Calculated properties

compound, symmetry, case, theory, remark, result
NbZr3Te8, R-3m, "Sb(Nb), 1/4 substitution", r²SCAN+D3(BJ), -, length of lattice vector a 7.895 Å; c 20.87 Å; average of the 6 shortest interatomic distances from the doping site 2.998 Å; ΔV/V (per-atom volumes) 2.201 %
BiCd2AcO6, R3, "Ga(Cd) (site 2 of 2), 1/6 substitution", r²SCAN+D3(BJ), -, ΔE_sub -1.85 eV
(010) Al2InAs3 surface, Cc, 18.5 Å slab, hybrid DFT (HSE06), -, calculated lowest direct bandgap 2.095 eV
(100) Ga5AgCa6 surface, Cmmm, 7.7 Å slab, hybrid DFT (HSE06), "doubtful: the cells may differ in a second way, such as a distortion that only some of them made, so their differences needn't come from the stated change", electron work function 3.41 eV